DFT results

Formula & System & Theory & Remark & Result \\
\hline
Ag at the (21$\bar{3}$1) TB in hcp Ru & one solute per 0.93 nm² of boundary area & r2SCAN & not checked against measurements; the host has moments that may be an artifact & free-surface segregation energy from a substitutional site in bulk Ru (negative if bound) (solute at its most stable site on either fracture surface) -2.58 eV \\
Ge at the coincidence interface of Ru(0001) with Ta-terminated WC-type TaN(0001) & one solute atom per 1.01 nm², matched at 16:13 surface cells, rotated by 13.9°, TaN strained by 2.2% and 2.2% & r2SCAN & not checked against measurements; an idealized interface, with no sites tried inside the TaN; the host has moments that may be an artifact; the conductor would break within itself first & free-surface segregation energy from a substitutional site in bulk Ru (negative if bound) (solute on the TaN fracture surface) -1.49 eV \\
Ni at the coincidence boundary between Ru (0001) and TiN (001) & 1 solute per 1.01 nm², 16:11 surface unit cell match, twist angle 4.3°, TiN strain 3.1% and -0.2% & r2SCAN & not checked against measurements; an idealized interface, with no sites tried inside the TiN & free-surface segregation energy from a substitutional site in bulk Ru (negative if bound) (solute on the TiN fracture surface) 1.62 eV \\